Computed values

- product complex of the gas-phase protolysis Ir(EtCp)(CO)2 + N2H4 → Ir(NH2NH)(CO)2 + EtCpH, singlet; EtCpH: 1-ethylcyclopentadiene: ωB97X-D3(BJ) iridium–carbon distance for the bond that the reaction cleaves 3.79 Å, Mayer bond order of the Ir–C bond broken in the reaction 0.00, hydrogen–nitrogen distance for the bond that the reaction cleaves 3.78 Å, Mayer bond order of the H–N bond broken in the reaction 0.00, Ir–N distance (bond formed in the reaction) 2.03 Å, Ir–N Mayer BO (bond made in the reaction) 1.32
- pristine Mo(110), band of the bend of SiH bonded to four Mo (the lower in wavenumber of 2 such; one mode per cell) at the reacting site after the step SiH2Cl* → SiH2* + Cl* (earlier: SiH2Cl2 dissociates at its bond to Cl), 1.1 nm² supercell: DFT-PBEsol (remark: not checked against measurements; the product may have lower forms) IR band intensity per simulation cell (electric field along the surface normal) 0.0 km/mol
- bare Cu(111) surface, surface Cu atom (bonded to 8 Cu, and to Al of the adsorbate; level with the adsorbate-free surface's top heavy atom; one of 3 alike) beside the adsorbed product of the step AlMe* → Al* + Me* (earlier: AlMe3 monomer dissociates at its bond to Me, then the fragment gives Me to the face), surface coverage 1.14 nm⁻²: PBEsol ΔSCF on r2SCAN+rVV10 geometries (remark: its lab check passed, but had no case like this; the product may have lower forms) EB(Cu 2p3/2) (EF = 0, calibrated to one experimental line) 932.71 eV, Cu 2p3/2 binding energy shift relative to the substrate peak -0.10 eV
- monoclinic ZrO2 (space group P21/c), Ge on Zr's site next to a vacancy of O, charge -1, spin 1/2, on the O site with 3 Zr at a mean 2.09 Å, about C1 symmetry, nucleus: O with 3 Zr at 2.06 to 2.16 Å, 2.76 Å from the atom with the most spin: DFT-HSE06 l = 1 component of the spin population in the atom's PAW sphere 0.005 electrons
- substitutional Si on an In site near the amorphous HfO₂/amorphous In₃GaZn₂O₈ interface, d = 0.4 Å from interface 2 into a-In₃GaZn₂O₈, local coordination 6 × O: DFT-r2SCAN (remark: one site in one model; shallow levels aren't counted; includes a wider rearrangement of the stack) thermodynamically stable charge state for all Fermi levels in the gap of amorphous In₃GaZn₂O₈ 1 e
- amorphous In-Ga oxide (In:Ga = 1:5), O atom (bonded to 3 Ga at 1.90 to 1.92 Å), defect-free, quenched sample 5: DFT-r2SCAN (remark: such values missed their lab check; a learned potential made the glass) C_Q(¹⁷O) 5.26 MHz, ηQ 0.36
- GaN(10-10), with one F on each top Ga and one H on each top N, Cl atom (in Cl2MoO2; bonded to Mo; one of 2 alike) of reacted MoO2Cl2 (turned into Cl2FMoO2 (with F from the slab, on F and Ga)), surface coverage 1.01 nm⁻²: PBEsol ΔSCF on r2SCAN+rVV10 geometries (remark: its lab check passed, but had no case like this; other products may be lower) binding energy Eb of the chlorine 2p3/2 level with respect to the vacuum level of the surface without adsorbates (calibrated to one measured line) 204.56 eV
- α-cristobalite SiO2(101) with 4.9 single silanols per nm², C atom (in C3H10NOSi; bonded to 3 H and N; one of 2 alike) of the adsorbed product of the step O-SiMe2(NMe2)* + H2O → O-SiMe(NMe2)(OH)* + CH4 (earlier: SiMe2(NMe2)2 binds at O-H and loses NMe2 as HNMe2), coverage 0.61 per nm²: PBEsol ΔSCF on r2SCAN+rVV10 geometries (remark: not checked against measurements; the product may have lower forms) C 1s core-level shift with respect to C bound to 3 H and N in gaseous bis(dimethylamino)dimethylsilane 0.00 eV
- Na₂Si₂O₅ in non-crystalline form, one H2 molecule, at one cell's bottleneck, in a ring of 3 Na, 3 Si and 6 O atoms, centred 0.63 Å from the nearest atom of the undisturbed glass, closest contact H to O 1.94 Å: r2SCAN+rVV10 (remark: a learned potential made the glass; bonds of the glass change; the top is approximate, as no saddle converged) site-to-site jump distance across the barrier 4.4 Å, maximum net displacement of a glass atom in the jump over the barrier 1.1 Å, ΔE‡ for that one hop from the shallower to the deeper site (coarser settings) 0.25 eV, migration energy Em for that individual jump from its deeper side, computed with coarser settings 0.84 eV
- vacancy on the Ge site near the interface of HfO₂/SiO₂ on Si₀.₇₅Ge₀.₂₅(001) pseudomorphic to Si, interface 4, lower (001) surface of Si₀.₇₅Ge₀.₂₅ adjoining SiO₂: site 4.5 Å within Si₀.₇₅Ge₀.₂₅, bonded to 1 Ge + 3 Si: DFT-HSE06 (remark: one site in one model; one charge is only metastable; a nearby site is lower; a lower state of another sort isn't counted; not converged with the cell's size; this method missed its lab check) E(+2/+1) − EV, with EV of Si₀.₇₅Ge₀.₂₅ -0.32 eV, Ec − E(+2/+1), Si₀.₇₅Ge₀.₂₅ 1.23 eV, E(+2/+1) − EV, with EV of amorphous HfO₂ 3.17 eV, EC − Et (+2/+1, a-HfO₂) 2.39 eV, E(+2/+1) − EV, with EV of amorphous SiO₂ 3.74 eV, EC − Et (+2/+1, a-SiO₂) 3.74 eV
- amorphous oxide with a metal composition of In:Ga:Zn = 1:3:2, metal with a share of the trapped electrons at an O vacancy (charge 0): DFT-r2SCAN (remark: such values missed their lab check, which had only other elements; a learned potential made the glass; some sites include a lasting rearrangement of the glass) ¹¹⁵In C_Q magnitude (mean of 15 In sites) 287 MHz, lowest absolute value of C_Q(¹¹⁵In) across 15 sites occupied by indium 167 MHz, highest absolute value of C_Q(¹¹⁵In) across 15 sites occupied by indium 412 MHz, 1σ dispersion in the magnitude of C_Q (e²qQ/h) for ¹¹⁵In over 15 indium sites 71 MHz, mean absolute nuclear quadrupole coupling constant C_Q of indium-115 across the 6 sites with 3 bonded oxygen neighbours 319 MHz, mean absolute nuclear quadrupole coupling constant C_Q of indium-115 across the 7 sites with 4 bonded oxygen neighbours 261 MHz
- surface-fluorinated (1̄11)-oriented monoclinic HfO₂ (fluorine areal density 18.3 nm⁻²), surface Hf atom (bonded to 4 F and 4 O; 2.2 Å below the adsorbate-free surface's top heavy atom) beside intact adsorbed NH3, surface coverage 0.76 nm⁻²: r2SCAN on r2SCAN+rVV10 geometries (remark: the surface is metastable, as it has a lower form; a bond of the surface opens) net Bader charge of the hafnium atom in the ground state 2.74 e, Bader charge of Hf with the core hole (hole charge included) 2.93 e
- interstitial H near the interface of amorphous Al2O3 on bixbyite In2O3(001), 0.9 Å into the bixbyite In2O3 from interface 1, bonded to 1 O at charge +1, bonded to 1 Al + 1 In at charge -1: DFT-HSE06 (remark: one site in one model; shallow levels aren't counted; includes a wider rearrangement of the stack; its depth differs with its charge) thermodynamically stable charge state for all Fermi levels in the gap of bixbyite In₂O₃ 1 e
- amorphous oxide with a metal composition of In:Ga:Zn = 2:1:2, O atom (bonded to 1 In, 1 Ga and 1 Zn at 1.86 to 2.07 Å), pristine structure from quench run 6: HSE06 on r2SCAN geometries (remark: such values missed their lab check; a learned potential made the glass) C_Q(¹⁷O) 5.97 MHz
- *HN(CH₃)₂ → *N(CH₃)₂ + *H on NiAl(100) (Al-terminated): r2SCAN+rVV10//rev-vdW-DF2 (remark: the same calculation in rev-vdW-DF2 missed its lab check) activation energy (Ea) relative to the adsorbed reactant state 0.84 eV, transition-state level on the energy profile, with the gas-phase reactant as zero -0.68 eV
- H₂O₂ + SiF(OH)(GeH₃)₂ reaction yielding H₂O + SiF(OH)(GeH₃)(OGeH₃) in water, un-ionized molecules at 1 M in pure water, without explicit solvation: ωB97M-V/C-PCM//B3LYP-D4 (remark: checked against only a few measurements) Gibbs free energy change for the reaction at 25 °C -471.9 kJ/mol
- non-crystalline Ga-Zn oxide of metal composition Ga:Zn = 5:1, O atom (bonded to 3 Ga; 3.54 Å from the defect) at an O vacancy with one H 2.1 Å away (charge -1; as H on metal; the missing O was bonded to 3 Ga; the metals nearest to the vacant site are Ga at 1.5 Å, Ga at 1.6 Å, Ga at 2.1 Å, Ga at 3.2 Å and Zn at 3.3 Å): DFT-r2SCAN (remark: not checked against measurements; a learned potential made the glass; metals trap two of the electrons; without the cell's charged background, about 0.2 eV higher per unit of positive charge; with the core hole its sign may differ) initial-state O 1s core-level binding energy shift relative to the O average in the defect-free film 0.40 eV, ΔEB(O 1s, initial state) with respect to the same site in the defect-free cell -0.32 eV
- pristine RuAl (110) facet, C atom (bonded to 3 C and Ru; C-C 1.41 to 1.49 Å, C-Ru 2.28 Å) of intact adsorbed (2,4-dimethylpentadienyl)(ethylcyclopentadienyl)ruthenium, surface coverage 1.00 nm⁻²: r2SCAN ΔSCF on r2SCAN+rVV10 geometries (remark: its lab check passed, but had no case like this; partly dissociated, with a bond stretched by over 18%) EB(C 1s) (EF = 0, calibrated to one experimental line) 284.75 eV
- non-crystalline Ga-Zn oxide of metal composition Ga:Zn = 1:5, O atom (bonded to 1 Ga and 2 Zn at 1.82 to 2.05 Å), pristine structure from quench run 5: HSE06 on r2SCAN geometries (remark: such values missed their lab check; a learned potential made the glass) C_Q(¹⁷O) 5.64 MHz
- amorphous oxide with a metal composition of In:Ga:Zn = 1:4:1, O atom (bonded to 1 In and 2 Ga; 3.76 Å from the defect) at interstitial H (charge +1; as a hydroxyl; nearest metals Ga at 2.4 Å, Ga at 2.4 Å, Ga at 2.8 Å, Zn at 2.9 Å and Ga at 3.0 Å): DFT-r2SCAN (remark: such values missed their lab check; a learned potential made the glass) C_Q(¹⁷O) 6.21 MHz, ηQ 0.08
- aqueous species Sc(C₅H₇O₂)(OH)(H₂O)₃⁺, octahedral, singlet, ligand bound by 2 carbonyl O; ligand, in any protonation state: acetylacetonate: B3LYP-D4/C-PCM with no outer waters largest harmonic vibrational wave number ν̃ 3846 1/cm
- pristine Pd(111) surface, reaction NH3 → NH2* + H* (dissociative adsorption), surface cell area 1.05 nm²: transition-state theory on RPBE//r2SCAN+rVV10 (remark: r2SCAN+rVV10 missed its lab check on barriers; its electronic state is in doubt) log10 r (r in s⁻¹ per free site), from the gas phase at 1 Torr and 200 °C -8.0, log10 r (r in s⁻¹ per free site), from the gas phase at 1 Torr and 300 °C -6.1, log10 r (r in s⁻¹ per free site), from the gas phase at 1 Torr and 400 °C -4.7, log k (base 10, s⁻¹) referenced to the adsorbed state, T = 100 °C -5.7, log k (base 10, s⁻¹) referenced to the adsorbed state, T = 200 °C -1.8, log k (base 10, s⁻¹) referenced to the adsorbed state, T = 300 °C 0.8
- otherwise hydrogen-covered diamond (111) surface, reaction CH3* + H* → CH4(g) (recombinative desorption) at two neighbouring top atoms (C-CH3 and C-H), 0.88 nm² surface cell: r2SCAN+rVV10 (remark: not checked against measurements; a structure isn't fully relaxed) ΔE_rxn to the adsorbed products, prior to product desorption 3.00 eV, energy of desorption of the volatile reaction product 0.14 eV
- perovskite CaTiO3 with 2 Na for Ca and 2 Ta for Ti in 8 formula units, one quasi-random cell, stress-free, space group P1: r2SCAN+rVV10 (remark: not checked against measurements) theoretical band gap 2.90 eV